Computed values

## Ba₃Fe₂O₈ (space group #12)
r2SCAN+U results
volume per atom: 16 Å^3/atom

## Cu₂O₂Sr (space group #141)
r²SCAN results
electron-phonon contribution to the band gap temperature coefficient at room temperature (fixed lattice): -0.55 meV/K
zero-point vibrational correction to the bandgap without lattice expansion: -149 meV
constant-volume vibrational band-gap renormalisation at room temperature: -266 meV